According to r²SCAN+rVV10, O-covered Al(111) at a coverage of 29.0 O atoms/nm², starting from the clean surface (lateral cell area of 0.83 nm²) (remark: a rebuilt layer, which a real surface needn't reach) has a post-modification mean Bader charge of surface Al bound to 1 added O of 0.46 e, an avg. Al-Al back bond length, surface before modification, intact bonds, surface Al with 1 added O of 2.823 Å and a mean d(Al–Al) of intact back bonds, post-modification, surface Al with 1 added O of 2.835 Å.